Computed values

r2SCAN+rVV10 run on (bis(trimethylsilyl)amido)diethylindium adsorbed on α-cristobalite SiO2(101) with 4.9 single silanols per nm², molecularly adsorbed at 0.61 per nm² finished: shortest hydrogen bond donated by surface O-H groups, H···N distance = 1.61 Å, largest adsorption-induced change in In-N bond length = 0.052 Å, largest adsorption-induced change in Si-N bond length = 0.044 Å, largest adsorption-induced change in Si-C bond length = -0.016 Å